Sc2TiN3 (space group Immm), on the lattice of Sc2ZrN3
functional: DFT (PBEsol)
resistivity at 300 K: 28.5 μΩ cm

hexagonal C1 In1 Ti1 W1 (space group P-6m2, #187)
functional: r2SCAN meta-GGA
resistivity at 300 K: 45.5 μΩ cm

tetragonal Ca1 P2 Pd1 Rh1 (space group I-4m2, #119)
functional: DFT (PBEsol)
resistivity at 300 K: 25.9 μΩ cm

hexagonal Au3 Nb1 (space group P6₃/mmc, #194)
functional: DFT (PBEsol)
resistivity at 300 K: 72.5 μΩ cm

monoclinic N2 Ti1 W1 Zr1 (space group Cc, #9)
functional: DFT (PBEsol)
remark: doubtful
resistivity at 300 K: 71.8 μΩ cm

trigonal Al1 In2 P3 (space group P-3m1, #164), -3% equibiaxial strain in (0001), other strain components zero
functional: r2SCAN meta-GGA
resistivity at 300 K: 39.0 μΩ cm

YZr2Ni (space group P4mm)
functional: DFT (PBEsol)
resistivity at 300 K: 51.6 μΩ cm

tetragonal ordered Zr₀.₂₅Ti₀.₇₅C (space group I4/mmm, #139)
functional: r2SCAN meta-GGA
resistivity at 300 K: 18.3 μΩ cm